{"compound": "Na2CuTiO4", "space_group": "P-1", "method": "r²SCANh", "computed smallest direct band-gap energy E_g,dir [eV]": 2.88, "density ρ [g/cm3]": 4.36, "energy above the convex hull of competing phases [meV/atom]": 32}